Simulation summary

| formula | symmetry | method | result | measured |
|---|---|---|---|---|
| Cs7Ni2F11 | Cmmm | r2SCAN+U | theoretical density 4.84 g/cc; ΔE vs. competing phases 57 meV/atom | - |
| V2O3F | Pc, no. 7 | r2SCAN+U | theoretical density 4.55 g/cc | V2O3F (rutile, P42/mnm): density 4.57 g/cm³ (X-ray density, X-ray cell) |
| LiZnSbO4 | Imma | r2SCAN | theoretical density 5.34 g/cc; E_coh 4.18 eV per atom | - |
| Mn2RhSe4 | Imma | r2SCAN+rVV10 | theoretical density 5.95 g/cc; ΔE vs. competing phases 61 meV/atom; E_coh 4.06 eV per atom; electronic DOS g(EF) 0.21 per eV per atom | - |
| alpha-ZrNCl | Pmmn, no. 59 | r2SCAN+rVV10 | theoretical density 3.96 g/cc; E_coh 6.16 eV per atom | - |
| Zr15O2 | P-3, no. 147 | r2SCAN | theoretical density 6.52 g/cc; ΔE vs. competing phases 49 meV/atom; E_coh 6.03 eV per atom; electronic DOS g(EF) 1.03 per eV per atom | - |
| Ca3TeO6 | R-3, no. 148 | r2SCAN | theoretical density 4.06 g/cc; ΔE vs. competing phases -75 meV/atom; E_coh 5.18 eV per atom | - |
| Mn4Br5Cl5 | Cm | r2SCAN+rVV10 | theoretical density 3.79 g/cc; ΔE vs. competing phases 19 meV/atom; E_coh 3.26 eV per atom | - |
| Li2Be11H24 | Cc | r2SCAN | theoretical density 0.75 g/cc; ΔE vs. competing phases 15 meV/atom | - |
| Hf2Ni2Sn | Ama2, no. 40 | r2SCAN | theoretical density 11.07 g/cc; E_coh 5.54 eV per atom; electronic DOS g(EF) 0.426 per eV per atom | - |
| Li2CuAlP2 | P-4m2, no. 115 | r2SCAN+rVV10 | theoretical density 3.02 g/cc; ΔE vs. competing phases 51 meV/atom; E_coh 3.65 eV per atom | - |
| Ca2Ge2Si | I41/amd | r2SCAN | theoretical density 3.72 g/cc; ΔE vs. competing phases 65 meV/atom; E_coh 3.86 eV per atom; electronic DOS g(EF) 0.33 per eV per atom | - |
| W3Re4B3 | P63mc | r2SCAN | theoretical density 18.00 g/cc; E_coh 7.51 eV per atom; electronic DOS g(EF) 0.55 per eV per atom | - |
| MgNiTc2O6 | R3 | r2SCAN+U | theoretical density 5.91 g/cc; ΔE vs. competing phases 23 meV/atom | - |
| cubic BaZrO3 | Pm-3m | r2SCAN+rVV10 | theoretical density 6.23 g/cc; ΔE vs. competing phases -54 meV/atom; E_coh 7.02 eV per atom | density 6.26 g/cm³ (cubic, theoretical density) |
| HoOCl | P4/nmm | PBE | theoretical density 7.05 g/cc | - |
| CsSnBr3 | R3c, no. 161 | r2SCAN | theoretical density 4.06 g/cc; ΔE vs. competing phases -7 meV/atom; E_coh 2.95 eV per atom | - |
| tetragonal Mn2As | P4/nmm, no. 129 | PBE | theoretical density 7.42 g/cc; E_coh 3.77 eV per atom; electronic DOS g(EF) 0.63 per eV per atom | - |
| LiBH4 | R3m, no. 160 | PBE | theoretical density 0.69 g/cc; ΔE vs. competing phases 22 meV/atom; E_coh 3.14 eV per atom | LiBH4 (Pnma): density 660 kg/m³, or 0.66 g/cm³ (298 K) |
| RbKCN2 | P-3m1 | r2SCAN | theoretical density 2.28 g/cc; ΔE vs. competing phases 73 meV/atom; E_coh 4.26 eV per atom | - |
| RbLa(CO3)2 | Pmc2_1, no. 26 | PBE | theoretical density 3.78 g/cc; ΔE vs. competing phases 15 meV/atom; E_coh 6.09 eV per atom | - |
| Hf3Te2S2Br4 | C2/m, no. 12 | r2SCAN+rVV10 | theoretical density 6.08 g/cc; ΔE vs. competing phases 26 meV/atom; E_coh 4.83 eV per atom | - |
| KNaFeO(PO4) | P2_1/m, no. 11 | r2SCAN | theoretical density 2.65 g/cc; ΔE vs. competing phases 19 meV/atom; E_coh 4.90 eV per atom | - |
| Zr4C3N | P6_3/mmc, no. 194 | r2SCAN | theoretical density 6.63 g/cc; ΔE vs. competing phases 86 meV/atom; E_coh 7.49 eV per atom; electronic DOS g(EF) 0.13 per eV per atom | - |
| Li2BaSnS4 | I-42m, no. 121 | r2SCAN | theoretical density 3.45 g/cc; ΔE vs. competing phases -38 meV/atom; E_coh 3.99 eV per atom | density 3.52 g/cm³ (tetragonal, calculated from X-ray cell) |
| CsRaInTe3 | Cmcm, no. 63 | PBE | theoretical density 4.80 g/cc; E_coh 2.97 eV per atom | - |
| MgSeO3·6H2O | R3, no. 146 | r2SCAN+rVV10 | theoretical density 2.25 g/cc; ΔE vs. competing phases 15 meV/atom; E_coh 3.76 eV per atom | density 2.09 g/cm³ |
| Eu2O(O2)2 | P-3m1 | PBE | theoretical density 6.27 g/cc; ΔE vs. competing phases 418 meV/atom; E_coh 4.44 eV per atom; electronic DOS g(EF) 1.45 per eV per atom | - |
| BaSn2P2 | R-3m | PBE | theoretical density 5.11 g/cc; ΔE vs. competing phases -15 meV/atom; E_coh 3.57 eV per atom; electronic DOS g(EF) 0.01 per eV per atom | - |
| C15 TiFe2 | Fd-3m | PBE | theoretical density 6.89 g/cc; ΔE vs. competing phases -19 meV/atom; E_coh 5.34 eV per atom; electronic DOS g(EF) 1.02 per eV per atom | - |
| Ac2AlTiO6 | R-3, no. 148 | r2SCAN+U | theoretical density 8.44 g/cc | - |
| Li5SmPb2 | I4_1/amd, no. 141 | r2SCAN | theoretical density 6.18 g/cc; electronic DOS g(EF) 0.059 per eV per atom | - |